FeRh5Ga4 (space group R-3m); r²SCAN (remark: 87% if the elements aren't told apart); Wulff area fraction of the main facet family 45 %
ScZr2Sb (space group P42/mmc); r2SCAN+rVV10 (remark: the magnetic order is undecided); highest magnetic moment on any atom 0.06 Bohr magnetons; saturation magnetic polarisation J_s 0.01 T; unsigned degree of spin polarisation at E_F 0.00 %; energetic preference for ferromagnetism over the lowest-lying alternative ordering 0.0 meV per magnetic atom
GeSiO₄ (space group P3₁21, No. 152), neutral oxygen-site vacancy, O-rich; r²SCAN; formation energy 4.33 eV
BaBi₂O₆ (space group P3̄1m, No. 162); the study of doping limits (r2SCAN, against HSE06's band edges); n-type doping limit below the conduction band minimum -1.13 eV; p-type pinning energy relative to the VBM 1.31 eV
TaNb6Al (space group Cmmm); r²SCAN; theoretical bandgap energy 0.00 eV
NiIrSi (space group Pnma, No. 62); r²SCAN; volumetric mass density 12.80 g/cm^3; energy above the convex hull of competing phases 30 meV/atom; cohesive energy per atom 6.03 eV/atom; DOS at E_F 0.60 per eV per atom
DyPt4As3 (space group P4/mmm); r²SCAN; volumetric mass density 13.05 g/cm^3; energy above the convex hull of competing phases 335 meV/atom; DOS at E_F 0.49 per eV per atom
Ti4ZnN2 (space group R-3m); r²SCAN (remark: the magnetic order is undecided); magnetic moment 0.08 μB/atom